formula	space group	case	theory	result
CsTlO$_{2}$	R$\bar{3}$m, rhombohedral	-	r2SCAN	O 2p orbital occupancy per atom 5.0; occupied O 2p band center relative to the valence band maximum -1.32 eV
RbSrNpBr6	P-31c	-	r2SCAN+U	mean Rb Bader volume 30.8 Å3; mean Sr Bader volume 19.8 Å3; mean Np Bader volume 22.5 Å3; mean Br Bader volume 46.2 Å3
Cs3Cu2HgCl9	P-3m1	-	r2SCAN+rVV10	magnitude of m$_{s}$(Cu) with SOC 0.44 Bohr magnetons
Ba2Cu2NiF12	P-1	-	r2SCAN+U	effective mass of electrons 2.70 m₀
Co$_{2}$RhGa$_{4}$	I4/mmm, tetragonal	-	r2SCAN	largest magnetic moment from the spin density integrated over an atomic sphere 1.07 Bohr magnetons; mean spin-splitting energy over the uppermost 1 eV of the occupied bands 0.121 eV; mean spin-splitting energy over the first 1 eV of the unoccupied bands 0.11 eV; highest degree of spin polarisation of an electric current 25 %
Ba$_{3}$InSe$_{4}$Br	I4/mcm, tetragonal	-	r2SCAN+rVV10	pressure coefficient of the band gap dE_g/dP -18.2 meV/GPa; calculated derivative of the band gap with respect to ln V 0.68 eV; calculated dE_g^dir/d ln V -0.92 eV; incompressibility K 37.4 GPa
CoPd4Cu	P4/mmm	-	r2SCAN	net spin moment 0.48 μ_B/atom
FrPt(SO$_{4}$)$_{2}$	P$\bar{1}$, triclinic	-	HSE06	maximum absolute local magnetic moment on Pt (atomic-sphere integration) 0.45 Bohr magnetons
Cu$_{2}$InCrO$_{4}$	P$\bar{3}$m1, trigonal	-	r2SCAN with spin–orbit coupling	orbital moment per Cr atom (M ∥ c) -0.027 Bohr magnetons; orbital contribution to the Cr magnetic moment with spins oriented along the a axis -0.025 Bohr magnetons
C9H13NOS2	P21/m	-	r2SCAN+rVV10	main component V$_{zz}$ of the EFG tensor at O -15.4 ×10²¹ V/m²; EFG asymmetry parameter η at the O site 0.06; abs(C$_{Q}$) for O 9.56 MHz; max. NQR freq. (O) 2.87 MHz; main component V$_{zz}$ of the EFG tensor at N -5.76 ×10²¹ V/m²; EFG asymmetry parameter η at the N site 0.20
Ni6In2AlSn3	Pmm2	119Sn Mössbauer spectrum	r2SCAN	mean isomer shift δ with respect to CaSnO$_{3}$ or SnO$_{2}$ 1.87 mm/s
PdCu$_{6}$Au	P4/mmm, tetragonal	-	r2SCAN	DOS(E$_{F}$) (with SOC) 0.24 per eV per atom
C$_{13}$H$_{11}$Cl$_{2}$N	P$\bar{1}$, triclinic	-	r2SCAN+rVV10	density of states effective mass for electrons 8.9 m₀; N$_{C}$ (300 K) 6.7e+20 cm^-3; energy of the next conduction band above the lowest one 0.08 eV; hole effective mass m$_{h}$* 13 m₀; DOS effective mass m*$_{DOS}$ (holes) 9.5 m₀; effective density of states in the valence band at 300 K 7.3e+20 cm^-3
Cs$_{2}$CaYbP$_{2}$	P$\bar{4}$m2, tetragonal	-	r2SCAN+rVV10	ΔE$_{f}$ -1.00 eV/atom
TaWO$_{6}$	Fm$\bar{3}$m, cubic	-	r2SCAN	tantalum 5d density of states at the Fermi energy per eV per tantalum atom 0.005; tungsten 5d density of states at the Fermi energy per eV per tungsten atom 0.002; oxygen 2p density of states at the Fermi energy per eV per oxygen atom 0.43
Ti3GeO8	C222	-	r2SCAN	effective mass of electrons 1.10 m₀
SrAgAl$_{2}$Si	Imm2, orthorhombic	-	r2SCAN	σ$_{abs}$/V for a small spherical nanoparticle in water at λ = 400–700 nm 11 μm²/μm³; σ$_{abs}$/V for a small spherical nanoparticle in water at λ = 700–1350 nm 6.9 μm²/μm³
SrCaAu2	P4/mmm	-	r2SCAN	distance between the nearest calcium and gold atoms 3.11 Å; distance between the nearest strontium and gold atoms 3.32 Å
Ba$_{4}$AlNbO$_{8}$	P2$_{1}$/c, monoclinic	-	HSE06	calculated bandgap 4.50 eV
Na$_{2}$AcScTe$_{4}$	P2/m, monoclinic	-	r2SCAN+rVV10	density of states effective mass for electrons 1.1 m₀; N$_{C}$ (300 K) 2.8e+19 cm^-3; energy of the next conduction band above the lowest one 0.06 eV; hole effective mass m$_{h}$* 0.62 m₀; DOS effective mass m*$_{DOS}$ (holes) 0.81 m₀; effective density of states in the valence band at 300 K 1.8e+19 cm^-3
CeMnPuO$_{6}$	P4$_{2}$nm, tetragonal	-	r2SCAN+U	distance between the nearest manganese and oxygen atoms 1.97 Å; distance between the nearest plutonium and oxygen atoms 2.05 Å; distance between the nearest cerium and oxygen atoms 2.18 Å
Sc$_{2}$HfRh$_{3}$Ge$_{3}$	Amm2, orthorhombic	-	r2SCAN	reflectance at 450 nm 48 %; reflectance at 550 nm 45 %; reflectance at 633 nm 47 %; reflectance at 650 nm 47 %
KGa3Br8	C2/m	-	HSE06	calculated smallest direct gap 4.10 eV; calculated band gap including spin-orbit coupling 4.04 eV
MnPt2Au6	C2/m	-	r2SCAN	density of states at the Fermi level 0.28 per eV per atom
Cs2PbCrBr6	I4/mmm	-	r2SCAN+U+rVV10	energy above the ground-state hull 34 meV atom⁻¹; mass density 4.77 g/cc; formation enthalpy with spin-orbit coupling -1.412 eV/atom
Sr$_{2}$CuAsN	P2$_{1}$/m, monoclinic	-	r2SCAN	reflectance at 450 nm 30 %; reflectance at 550 nm 31 %; reflectance at 633 nm 35 %; reflectance at 650 nm 35 %
Sr$_{2}$CaSnTe$_{4}$	P2/m, monoclinic	-	r2SCAN+rVV10	bulk elastic modulus 40 GPa
AuY<sub>8</sub>Te<sub>4</sub>Se<sub>3</sub>	R-3m	-	r2SCAN+rVV10	spectral position of the reflectivity minimum 400 nm; reflectance at the local minimum of the reflection spectrum 21 %
Zr$_{2}$FePd$_{9}$	P4/mmm, tetragonal	-	r2SCAN	main component V$_{zz}$ of the EFG tensor at Zr -0.05 ×10²¹ V/m²; EFG asymmetry parameter η at the Zr site 0.33; abs(C$_{Q}$) for Zr 0.216 MHz; max. NQR freq. (Zr) 0.063 MHz; main component V$_{zz}$ of the EFG tensor at Fe -0.62 ×10²¹ V/m²; EFG asymmetry parameter η at the Fe site 0.27
Mg$_{3}$AgZn	Cmcm, orthorhombic	-	r2SCAN	main component V$_{zz}$ of the EFG tensor at Zn 0.51 ×10²¹ V/m²; EFG asymmetry parameter η at the Zn site 0.04; abs(C$_{Q}$) for Zn 1.50 MHz; max. NQR freq. (Zn) 0.450 MHz
NbMnPd$_{6}$	P4/mmm, tetragonal	-	r2SCAN	Re ε$_{r}$ at 633 nm wavelength 3.3; ε$_{2}$ at 633 nm 40
PaRu$_{3}$Ga$_{2}$	P$\bar{3}$m1, trigonal	-	r2SCAN	ΔE$_{f}$ -0.53 eV/atom